Relaxed structures from a DFT study of H2 adsorbed on Mo(110) precovered with 12.5 NH per nm²

They can include metastable forms and reference structures, such as a clean host or a free molecule. Learned potentials proposed many of the starting structures, and made any amorphous part.

A slab (H16Mo64N14), relaxed in rev-vdW-DF2 with the first 32 atoms held:
94
Lattice="10.9074 0 0 -3.6358 10.2836 0 0 0 25" pbc="T T F"
Mo 0 0 6
Mo 2.727 0 6
Mo 5.454 0 6
Mo 8.181 0 6
Mo -0.909 2.571 6
Mo 1.818 2.571 6
Mo 4.545 2.571 6
Mo 7.272 2.571 6
Mo -1.818 5.142 6
Mo 0.909 5.142 6
Mo 3.636 5.142 6
Mo 6.363 5.142 6
Mo -2.727 7.713 6
Mo 0 7.713 6
Mo 2.727 7.713 6
Mo 5.454 7.713 6
Mo 0.909 1.285 8.226
Mo 3.636 1.285 8.226
Mo 6.363 1.285 8.226
Mo 9.089 1.285 8.226
Mo 0 3.856 8.226
Mo 2.727 3.856 8.226
Mo 5.454 3.856 8.226
Mo 8.181 3.856 8.226
Mo -0.909 6.427 8.226
Mo 1.818 6.427 8.226
Mo 4.545 6.427 8.226
Mo 7.272 6.427 8.226
Mo -1.818 8.998 8.226
Mo 0.909 8.998 8.226
Mo 3.636 8.998 8.226
Mo 6.363 8.998 8.226
Mo 2.708 0.051 10.441
Mo 7.296 2.49 10.425
Mo 6.39 5.073 10.435
Mo 5.481 7.649 10.446
Mo -2.702 7.7 10.443
Mo 2.739 7.707 10.444
Mo -3.607 10.244 10.432
Mo 4.571 10.211 10.439
Mo -0.86 2.526 10.474
Mo 1.796 2.618 10.477
Mo 4.548 2.566 10.481
Mo -1.769 5.123 10.491
Mo 3.642 5.149 10.454
Mo 0.885 5.171 10.537
Mo -0.003 7.743 10.466
Mo 1.815 10.267 10.48
Mo 8.288 3.455 12.631
Mo 7.369 6.06 12.649
Mo 9.245 0.864 12.654
Mo 6.498 1.184 12.749
Mo 3.698 1.451 12.708
Mo 6.5 8.607 12.671
Mo 3.736 8.881 12.748
Mo 0.932 9.189 12.696
Mo -1.874 9.429 12.713
Mo 0.882 1.768 12.8
Mo 5.581 3.758 12.759
Mo 2.8 4.004 12.761
Mo 4.634 6.312 12.759
Mo 1.849 6.599 12.773
Mo -1.003 6.845 12.769
Mo -0.068 4.342 12.966
N 0.047 0.031 13.739
N 9.87 2.567 13.705
N 8.932 5.127 13.719
N -2.72 7.746 13.75
N 7.803 0.224 13.991
N 4.943 0.477 13.972
N 6.889 2.793 14.003
N 4.08 3.02 13.99
N 5.969 5.376 14.006
N 3.15 5.635 14.014
N 5.066 7.946 13.995
N 2.2 8.239 13.984
N 1.371 3.357 14.081
N 0.388 6.046 14.093
H 9.89 2.523 14.735
H 8.915 5.176 14.748
H 8.126 7.769 14.78
H 7.272 10.269 14.769
H 7.824 0.187 15.018
H 5.018 0.472 14.995
H 6.93 2.779 15.03
H 4.14 2.969 15.014
H 5.99 5.361 15.033
H 3.173 5.599 15.041
H 5.07 7.909 15.022
H 2.219 8.255 15.01
H 1.542 3.378 15.095
H 0.491 6.081 15.116
H -0.46 8.791 15.73
H -0.519 8.751 16.485

A slab (H16Mo64N14), relaxed in rev-vdW-DF2 with the first 32 atoms held:
94
Lattice="10.9074 0 0 -3.6358 10.2836 0 0 0 25" pbc="T T F"
Mo 0 0 6
Mo 2.727 0 6
Mo 5.454 0 6
Mo 8.181 0 6
Mo -0.909 2.571 6
Mo 1.818 2.571 6
Mo 4.545 2.571 6
Mo 7.272 2.571 6
Mo -1.818 5.142 6
Mo 0.909 5.142 6
Mo 3.636 5.142 6
Mo 6.363 5.142 6
Mo -2.727 7.713 6
Mo 0 7.713 6
Mo 2.727 7.713 6
Mo 5.454 7.713 6
Mo 0.909 1.285 8.226
Mo 3.636 1.285 8.226
Mo 6.363 1.285 8.226
Mo 9.089 1.285 8.226
Mo 0 3.856 8.226
Mo 2.727 3.856 8.226
Mo 5.454 3.856 8.226
Mo 8.181 3.856 8.226
Mo -0.909 6.427 8.226
Mo 1.818 6.427 8.226
Mo 4.545 6.427 8.226
Mo 7.272 6.427 8.226
Mo -1.818 8.998 8.226
Mo 0.909 8.998 8.226
Mo 3.636 8.998 8.226
Mo 6.363 8.998 8.226
Mo 5.433 0.01 10.438
Mo 10.894 0.005 10.439
Mo 8.155 0.066 10.448
Mo 7.25 2.645 10.43
Mo 6.338 5.22 10.422
Mo 2.688 7.761 10.449
Mo 5.424 7.782 10.433
Mo 1.843 2.541 10.535
Mo 4.494 2.591 10.493
Mo 9.998 2.564 10.453
Mo -1.818 5.145 10.474
Mo 0.93 5.101 10.476
Mo 3.582 5.19 10.476
Mo 0.026 7.663 10.461
Mo 8.175 7.723 10.457
Mo -0.896 10.249 10.471
Mo 6.264 1.657 12.638
Mo 5.346 4.258 12.627
Mo 4.39 6.84 12.643
Mo -0.988 6.247 12.681
Mo 7.136 6.533 12.743
Mo -1.888 8.799 12.661
Mo 6.252 9.118 12.745
Mo 3.481 9.39 12.673
Mo 3.743 0.885 12.77
Mo 0.881 1.116 12.775
Mo 9.002 1.405 12.754
Mo -0.065 3.714 12.763
Mo 8.052 3.955 12.755
Mo 1.862 5.937 12.813
Mo 0.946 8.537 12.855
Mo 2.799 3.363 12.974
N 4.706 2.589 13.721
N 3.767 5.141 13.709
N 2.733 7.671 13.758
N 1.838 10.276 13.769
N -0.423 2.079 14.011
N 7.664 2.337 13.998
N -1.355 4.686 13.986
N 6.745 4.922 13.996
N -2.217 7.23 13.957
N 5.828 7.491 13.982
N -3.12 9.758 13.977
N 4.929 10.056 13.988
N 2.343 1.654 14.099
N 1.361 4.351 14.09
H -0.224 8.801 14.337
H 0.398 8.26 14.647
H 3.754 5.184 14.739
H 5.54 0.024 14.797
H 4.729 2.536 14.751
H 2.808 7.677 14.785
H -0.453 2.115 15.037
H 7.638 2.349 15.025
H -1.411 4.744 15.009
H 6.706 4.942 15.022
H -2.279 7.232 14.982
H 5.798 7.521 15.009
H -3.13 9.733 15.004
H 4.918 10.09 15.014
H 2.248 1.628 15.124
H 1.196 4.334 15.105

A slab (H16Mo64N14), relaxed in rev-vdW-DF2 with the first 32 atoms held:
94
Lattice="10.9074 0 0 -3.6358 10.2836 0 0 0 25" pbc="T T F"
Mo 0 0 6
Mo 2.727 0 6
Mo 5.454 0 6
Mo 8.181 0 6
Mo -0.909 2.571 6
Mo 1.818 2.571 6
Mo 4.545 2.571 6
Mo 7.272 2.571 6
Mo -1.818 5.142 6
Mo 0.909 5.142 6
Mo 3.636 5.142 6
Mo 6.363 5.142 6
Mo -2.727 7.713 6
Mo 0 7.713 6
Mo 2.727 7.713 6
Mo 5.454 7.713 6
Mo 0.909 1.285 8.226
Mo 3.636 1.285 8.226
Mo 6.363 1.285 8.226
Mo 9.089 1.285 8.226
Mo 0 3.856 8.226
Mo 2.727 3.856 8.226
Mo 5.454 3.856 8.226
Mo 8.181 3.856 8.226
Mo -0.909 6.427 8.226
Mo 1.818 6.427 8.226
Mo 4.545 6.427 8.226
Mo 7.272 6.427 8.226
Mo -1.818 8.998 8.226
Mo 0.909 8.998 8.226
Mo 3.636 8.998 8.226
Mo 6.363 8.998 8.226
Mo 5.454 0.003 10.441
Mo 10.893 0.014 10.442
Mo 7.249 2.631 10.438
Mo 9.089 5.136 10.441
Mo 6.345 5.216 10.422
Mo 0.028 7.662 10.434
Mo 2.707 7.749 10.441
Mo 5.423 7.786 10.428
Mo 8.161 0.061 10.455
Mo 1.833 2.541 10.55
Mo 4.498 2.577 10.497
Mo 9.999 2.562 10.467
Mo 0.899 5.103 10.479
Mo 3.582 5.172 10.486
Mo -2.727 7.724 10.453
Mo -0.9 10.236 10.479
Mo 5.339 4.254 12.628
Mo -1.805 8.855 12.64
Mo 3.757 0.918 12.744
Mo 6.283 1.659 12.66
Mo -1.016 6.34 12.73
Mo 7.127 6.482 12.663
Mo 4.398 6.861 12.663
Mo 0.949 8.597 12.729
Mo 3.506 9.384 12.69
Mo 0.891 1.133 12.788
Mo 9.022 1.394 12.768
Mo -0.08 3.773 12.78
Mo 8.078 3.959 12.758
Mo 1.896 5.928 12.757
Mo 6.319 9.088 12.76
Mo 2.796 3.381 12.974
N 4.715 2.604 13.731
N 3.772 5.157 13.704
N 2.679 7.676 13.752
N 1.813 10.269 13.77
N -0.406 2.11 14.02
N 7.687 2.341 14.01
N -1.382 4.785 14.027
N 6.755 4.927 13.975
N 5.899 7.461 13.972
N -0.547 7.901 14.033
N -3.053 9.722 14
N 4.975 10.037 14.005
N 2.353 1.667 14.101
N 1.364 4.39 14.09
H 3.733 5.203 14.734
H 4.727 2.549 14.76
H 2.717 7.69 14.784
H 1.856 10.265 14.8
H -0.428 2.141 15.047
H 7.67 2.369 15.037
H 6.707 4.987 14.998
H 5.882 7.436 14.998
H -3.034 9.728 15.027
H 4.988 10.09 15.031
H 2.264 1.637 15.126
H 1.223 4.407 15.109
H -1.437 4.764 15.052
H -0.614 7.895 15.057
H 8.152 7.018 15.904
H 8.133 7.016 16.659

A slab (H16Mo64N14), relaxed in rev-vdW-DF2 with the first 32 atoms held:
94
Lattice="10.9074 0 0 -3.6358 10.2836 0 0 0 25" pbc="T T F"
Mo 0 0 6
Mo 2.727 0 6
Mo 5.454 0 6
Mo 8.181 0 6
Mo -0.909 2.571 6
Mo 1.818 2.571 6
Mo 4.545 2.571 6
Mo 7.272 2.571 6
Mo -1.818 5.142 6
Mo 0.909 5.142 6
Mo 3.636 5.142 6
Mo 6.363 5.142 6
Mo -2.727 7.713 6
Mo 0 7.713 6
Mo 2.727 7.713 6
Mo 5.454 7.713 6
Mo 0.909 1.285 8.226
Mo 3.636 1.285 8.226
Mo 6.363 1.285 8.226
Mo 9.089 1.285 8.226
Mo 0 3.856 8.226
Mo 2.727 3.856 8.226
Mo 5.454 3.856 8.226
Mo 8.181 3.856 8.226
Mo -0.909 6.427 8.226
Mo 1.818 6.427 8.226
Mo 4.545 6.427 8.226
Mo 7.272 6.427 8.226
Mo -1.818 8.998 8.226
Mo 0.909 8.998 8.226
Mo 3.636 8.998 8.226
Mo 6.363 8.998 8.226
Mo 2.694 0.063 10.407
Mo 1.784 2.645 10.425
Mo 3.619 5.148 10.449
Mo 0.887 5.201 10.436
Mo 9.068 5.163 10.421
Mo -0.023 7.772 10.417
Mo 1.82 10.278 10.428
Mo 10.882 0.031 10.469
Mo 7.298 2.527 10.466
Mo 4.54 2.564 10.484
Mo 9.96 2.612 10.473
Mo 6.371 5.102 10.469
Mo 2.716 7.706 10.455
Mo 5.472 7.686 10.539
Mo 8.151 7.741 10.499
Mo 4.58 10.248 10.538
Mo 0.836 1.629 12.643
Mo -1.018 6.773 12.635
Mo 6.304 1.151 12.743
Mo 3.558 1.406 12.654
Mo 5.391 3.718 12.695
Mo 2.611 3.966 12.749
Mo -0.137 4.245 12.651
Mo 0.801 9.127 12.67
Mo -1.912 9.377 12.685
Mo 8.231 3.37 12.802
Mo 7.358 5.945 12.782
Mo 4.474 6.261 12.771
Mo 1.695 6.552 12.758
Mo 3.535 8.854 12.77
Mo 9.147 0.784 12.949
Mo 6.414 8.462 12.967
N -0.759 2.536 13.699
N -2.613 7.665 13.702
N -3.544 10.255 13.734
N 9.108 5.087 13.772
N 5.003 2.116 13.944
N 2.259 2.295 13.977
N 4.13 4.63 13.992
N 1.295 4.909 13.991
N 3.177 7.225 14.014
N 0.369 7.545 13.976
N 2.224 9.828 13.988
N 7.719 1.792 14.076
N 5.949 6.769 14.091
N 4.984 9.417 14.102
H -0.748 9.917 14.189
H -1.455 9.564 14.558
H -0.794 2.576 14.73
H -2.602 7.597 14.729
H -1.715 5.118 14.8
H -3.533 10.277 14.764
H 4.894 2.173 14.962
H 2.268 2.353 15.003
H 4.116 4.62 15.019
H 1.282 4.939 15.018
H 3.152 7.258 15.041
H 0.372 7.577 15.004
H 2.188 9.849 15.015
H 7.562 1.741 15.092
H 5.815 6.755 15.111
H 4.839 9.385 15.12

A slab (H16Mo64N14), relaxed in rev-vdW-DF2 with the first 32 atoms held:
94
Lattice="10.9074 0 0 -3.6358 10.2836 0 0 0 25" pbc="T T F"
Mo 0 0 6
Mo 2.727 0 6
Mo 5.454 0 6
Mo 8.181 0 6
Mo -0.909 2.571 6
Mo 1.818 2.571 6
Mo 4.545 2.571 6
Mo 7.272 2.571 6
Mo -1.818 5.142 6
Mo 0.909 5.142 6
Mo 3.636 5.142 6
Mo 6.363 5.142 6
Mo -2.727 7.713 6
Mo 0 7.713 6
Mo 2.727 7.713 6
Mo 5.454 7.713 6
Mo 0.909 1.285 8.226
Mo 3.636 1.285 8.226
Mo 6.363 1.285 8.226
Mo 9.089 1.285 8.226
Mo 0 3.856 8.226
Mo 2.727 3.856 8.226
Mo 5.454 3.856 8.226
Mo 8.181 3.856 8.226
Mo -0.909 6.427 8.226
Mo 1.818 6.427 8.226
Mo 4.545 6.427 8.226
Mo 7.272 6.427 8.226
Mo -1.818 8.998 8.226
Mo 0.909 8.998 8.226
Mo 3.636 8.998 8.226
Mo 6.363 8.998 8.226
Mo 5.414 0.048 10.449
Mo 8.151 0.07 10.436
Mo 4.521 2.585 10.445
Mo 7.246 2.635 10.446
Mo 9.984 2.576 10.439
Mo 6.338 5.213 10.431
Mo 5.428 7.792 10.424
Mo -0.001 0.014 10.468
Mo 1.825 2.539 10.468
Mo 0.934 5.112 10.535
Mo 9.087 5.134 10.452
Mo 3.586 5.164 10.495
Mo -2.727 7.718 10.477
Mo 0.019 7.67 10.473
Mo 2.672 7.763 10.479
Mo -0.883 10.237 10.465
Mo 5.356 4.227 12.643
Mo 4.436 6.829 12.63
Mo 3.482 9.417 12.65
Mo 0.863 1.09 12.669
Mo 8.985 1.401 12.744
Mo 6.218 1.679 12.673
Mo -1.891 8.82 12.685
Mo 6.227 9.097 12.745
Mo 3.683 0.835 12.81
Mo 2.83 3.445 12.768
Mo -0.029 3.684 12.773
Mo 8.093 3.972 12.755
Mo -0.974 6.283 12.761
Mo 7.144 6.523 12.758
Mo 0.95 8.51 12.805
Mo 1.889 5.937 12.971
N 3.794 5.158 13.721
N 2.857 7.714 13.707
N 4.557 2.557 13.76
N 1.805 10.243 13.761
N -0.385 2.043 13.977
N 7.661 2.338 13.99
N -1.33 4.649 14.011
N 6.758 4.905 14.003
N -2.259 7.26 13.986
N 5.837 7.489 14.001
N -3.114 9.807 13.96
N 4.924 10.06 13.988
N 1.432 4.225 14.095
N 0.451 6.924 14.087
H 2.84 7.758 14.738
H 2.638 0.958 14.833
H 4.624 2.57 14.79
H 3.815 5.107 14.751
H 1.888 10.268 14.789
H -0.399 2.02 15.003
H 7.651 2.373 15.017
H -1.358 4.686 15.037
H 6.738 4.919 15.03
H -2.313 7.318 15.01
H 5.8 7.506 15.028
H -3.188 9.804 14.984
H 4.904 10.096 15.015
H 3.25 0.586 15.14
H 1.338 4.197 15.12
H 0.286 6.905 15.103

A slab (H16Mo64N14), relaxed in rev-vdW-DF2 with the first 32 atoms held:
94
Lattice="10.9074 0 0 -3.6358 10.2836 0 0 0 25" pbc="T T F"
Mo 0 0 6
Mo 2.727 0 6
Mo 5.454 0 6
Mo 8.181 0 6
Mo -0.909 2.571 6
Mo 1.818 2.571 6
Mo 4.545 2.571 6
Mo 7.272 2.571 6
Mo -1.818 5.142 6
Mo 0.909 5.142 6
Mo 3.636 5.142 6
Mo 6.363 5.142 6
Mo -2.727 7.713 6
Mo 0 7.713 6
Mo 2.727 7.713 6
Mo 5.454 7.713 6
Mo 0.909 1.285 8.226
Mo 3.636 1.285 8.226
Mo 6.363 1.285 8.226
Mo 9.089 1.285 8.226
Mo 0 3.856 8.226
Mo 2.727 3.856 8.226
Mo 5.454 3.856 8.226
Mo 8.181 3.856 8.226
Mo -0.909 6.427 8.226
Mo 1.818 6.427 8.226
Mo 4.545 6.427 8.226
Mo 7.272 6.427 8.226
Mo -1.818 8.998 8.226
Mo 0.909 8.998 8.226
Mo 3.636 8.998 8.226
Mo 6.363 8.998 8.226
Mo -0.882 2.508 10.444
Mo 1.843 2.557 10.444
Mo 7.284 2.565 10.443
Mo -1.792 5.069 10.439
Mo 0.938 5.1 10.432
Mo 3.618 5.194 10.443
Mo 8.206 7.633 10.425
Mo -3.608 10.216 10.435
Mo 5.431 0.03 10.537
Mo 8.187 0.008 10.453
Mo 4.542 2.601 10.467
Mo 6.359 5.125 10.481
Mo 0.051 7.665 10.475
Mo 5.457 7.708 10.481
Mo 2.706 7.76 10.477
Mo -0.858 10.263 10.494
Mo 1.009 0.915 12.647
Mo -1.707 8.592 12.63
Mo 0.137 3.462 12.671
Mo 8.281 3.738 12.748
Mo 5.476 4.047 12.698
Mo 2.673 4.283 12.713
Mo -0.752 6.002 12.653
Mo 7.409 6.326 12.749
Mo 4.61 6.592 12.707
Mo 9.182 1.171 12.758
Mo 6.397 1.457 12.772
Mo 3.545 1.7 12.768
Mo 1.795 6.903 12.799
Mo 6.494 8.9 12.759
Mo 3.711 9.144 12.76
Mo 0.844 9.479 12.965
N 1.825 2.601 13.749
N 0.955 5.168 13.74
N -0.127 7.704 13.705
N -1.062 10.264 13.715
N 10.515 0.234 14.005
N 7.698 0.491 14.013
N 9.611 2.805 13.997
N 6.747 3.095 13.984
N 8.713 5.365 13.99
N 5.854 5.619 13.974
N 7.8 7.935 14.004
N 4.992 8.162 13.99
N 4.938 0.9 14.092
N 2.284 8.494 14.079
H 2.555 0.024 14.743
H -0.107 7.656 14.735
H 1.76 2.627 14.778
H 0.907 5.125 14.769
H 10.533 0.22 15.032
H 7.721 0.453 15.039
H 9.609 2.769 15.024
H 6.768 3.113 15.011
H 8.733 5.325 15.017
H 5.929 5.613 14.997
H 7.837 7.918 15.031
H 5.051 8.109 15.013
H 5.046 0.932 15.115
H 2.453 8.512 15.093
H 2.769 0.642 17.023
H 2.338 0.077 17.267

A slab (H14Mo64N14), relaxed in rev-vdW-DF2 with the first 32 atoms held:
92
Lattice="10.9074 0 0 -3.6358 10.2836 0 0 0 25" pbc="T T F"
Mo 0 0 6
Mo 2.727 0 6
Mo 5.454 0 6
Mo 8.181 0 6
Mo -0.909 2.571 6
Mo 1.818 2.571 6
Mo 4.545 2.571 6
Mo 7.272 2.571 6
Mo -1.818 5.142 6
Mo 0.909 5.142 6
Mo 3.636 5.142 6
Mo 6.363 5.142 6
Mo -2.727 7.713 6
Mo 0 7.713 6
Mo 2.727 7.713 6
Mo 5.454 7.713 6
Mo 0.909 1.285 8.226
Mo 3.636 1.285 8.226
Mo 6.363 1.285 8.226
Mo 9.089 1.285 8.226
Mo 0 3.856 8.226
Mo 2.727 3.856 8.226
Mo 5.454 3.856 8.226
Mo 8.181 3.856 8.226
Mo -0.909 6.427 8.226
Mo 1.818 6.427 8.226
Mo 4.545 6.427 8.226
Mo 7.272 6.427 8.226
Mo -1.818 8.998 8.226
Mo 0.909 8.998 8.226
Mo 3.636 8.998 8.226
Mo 6.363 8.998 8.226
Mo 2.708 0.051 10.442
Mo 7.296 2.489 10.425
Mo 6.389 5.073 10.435
Mo 5.481 7.649 10.446
Mo -2.702 7.7 10.443
Mo 2.739 7.707 10.444
Mo -3.607 10.244 10.432
Mo 4.571 10.211 10.439
Mo -0.859 2.526 10.474
Mo 1.796 2.618 10.478
Mo 4.547 2.565 10.482
Mo -1.769 5.123 10.491
Mo 3.642 5.149 10.454
Mo 0.885 5.171 10.537
Mo -0.003 7.743 10.466
Mo 1.814 10.267 10.482
Mo 8.289 3.455 12.63
Mo 7.369 6.06 12.649
Mo 9.245 0.864 12.653
Mo 6.498 1.184 12.749
Mo 3.698 1.451 12.709
Mo 6.5 8.607 12.67
Mo 3.736 8.881 12.748
Mo 0.931 9.188 12.698
Mo -1.874 9.429 12.714
Mo 0.883 1.768 12.8
Mo 5.582 3.758 12.759
Mo 2.8 4.004 12.761
Mo 4.634 6.312 12.758
Mo 1.849 6.599 12.773
Mo -1.002 6.845 12.769
Mo -0.068 4.342 12.965
N 0.046 0.031 13.739
N 9.87 2.567 13.704
N 8.932 5.126 13.717
N -2.72 7.746 13.75
N 7.803 0.224 13.99
N 4.944 0.478 13.973
N 6.889 2.794 14.003
N 4.08 3.021 13.99
N 5.969 5.376 14.006
N 3.151 5.635 14.014
N 5.066 7.946 13.994
N 2.2 8.238 13.984
N 1.372 3.357 14.08
N 0.388 6.046 14.094
H 9.889 2.523 14.735
H 8.915 5.175 14.747
H 8.124 7.769 14.779
H 7.268 10.271 14.769
H 7.824 0.188 15.017
H 5.022 0.474 14.995
H 6.931 2.779 15.029
H 4.139 2.972 15.014
H 5.989 5.361 15.033
H 3.175 5.598 15.04
H 5.07 7.91 15.021
H 2.219 8.252 15.011
H 1.543 3.379 15.094
H 0.495 6.08 15.116
